rock-salt BaSe (Fm$\bar{3}$m), Ba vacancy (V$_{\mathrm{Ba}}$) diffusion, ion charge: 2, path: the easiest by HSE06 on a learned potential's paths => E$_{mig}$ 1.68 eV